## rhombohedral HfZrRe<sub>2</sub>Tc<sub>2</sub> (R3m, no. 160)
r²SCAN results
formation energy from the elements: -0.37 eV per atom

## tetragonal TiFeNiAl (P4/nmm, no. 129)
r²SCAN results
formation energy from the elements: -0.52 eV per atom

## KNiPO4·H2O (Pmn21)
r²SCAN+U results
formation energy from the elements: -1.91 eV per atom

## ScAuSi (P-6m2)
r²SCAN results
formation energy from the elements: -0.80 eV per atom

## tetragonal KSrFeIrO<sub>6</sub> (I-4, no. 82)
r²SCAN+U results
formation energy from the elements: -1.78 eV per atom

## hexagonal TiWN<sub>2</sub> (P6<sub>3</sub>/mmc, no. 194)
r²SCAN results
formation energy from the elements: -1.09 eV per atom

## monoclinic Hg<sub>3</sub>SeS<sub>2</sub> (C2, no. 5)
r²SCAN+rVV10 results
formation energy from the elements: -0.24 eV per atom

## LiCeAlGe2 (P3m1)
PBE results
formation energy from the elements: -0.45 eV per atom

## orthorhombic CaNp<sub>2</sub>B<sub>6</sub> (Cmmm, no. 65)
r²SCAN results
formation energy from the elements: -0.37 eV per atom

## hexagonal La<sub>5</sub>Pb<sub>3</sub>Sb (P6<sub>3</sub>/mcm, no. 193)
r²SCAN results
formation energy from the elements: -0.92 eV per atom

## AuBrF (C2/m)
rev-vdW-DF2 results
formation energy from the elements: -0.54 eV per atom

## orthorhombic LaAsS (Pnma, no. 62)
HSE06 results
formation energy from the elements: -1.85 eV per atom